Formula & Case & Functional & Remark & In 1s binding energy shift in the initial-state approximation, relative to the In mean in the pristine film [eV] & Change in the atom's initial-state In 1s binding energy on introducing the defect [eV] \\
\hline
amorphous InGaZnO4 of low density (4.75 g/cm³) & In atom (with a share of the trapped electrons; neighbours O at 2.08, 2.17, 2.27 and 2.54 Å; nearest metal Ga at 2.61 Å; 1.46 Å from the defect) at an O vacancy (charge 0; the missing O was bonded to 2 In and 1 Ga; nearest metals In at 1.5 Å, Ga at 1.9 Å, Zn at 3.0 Å, In at 3.1 Å and Ga at 3.4 Å) & r²SCAN & not checked against measurements; a learned potential made the glass; includes a lasting rearrangement of the glass; with the core hole its sign may differ & 0.16 & 0.13 \\